| Formula | Symmetry | Case | Theory | Theoretical band gap [eV] | experimental value |
|---|---|---|---|---|---|
| BaTiO3 | R-3 | on the lattice of BaZrO3 | r2SCAN | 3.73 | BaTiO3 (P4mm): band gap 3.3 eV (n-type) |